r2SCAN ΔSCF on r2SCAN+rVV10 geometries gives a Cl atom (in Cl2Si; bonded to Si, and to Hf of the surface) of the adsorbed product of the step SiCl3* → SiCl2* + Cl* (earlier: Si2Cl6 dissociates at its bond to SiCl3; SiCl3 = trichlorosilyl) on clean monoclinic HfO₂(1̄11) slab (0.76 nm⁻² coverage) (remark: not checked against measurements; the product may have lower forms) a Cl 2p3/2 binding energy minus that of Cl bonded to Si in gaseous Si₂Cl₆ of -1.00 eV, a Cl 2p3/2 CLS in the initial-state approximation, relative to Cl bonded to Si in isolated Si₂Cl₆ molecules of 0.15 eV and an electronic relaxation part of the chlorine 2p3/2 XPS shift, referenced to Cl attached to Si in Si₂Cl₆ vapour of -1.15 eV.
r2SCAN+rVV10 gives α-cristobalite SiO₂(101) with 4.9 F per nm² and adsorbed MoCl₅ (intact molecule, surface coverage 0.61 nm^-2) a minimum Mo-F distance between adsorbate Mo and surface F of 2.74 Å and a largest adsorption-induced change in Mo-Cl bond length of 0.051 Å.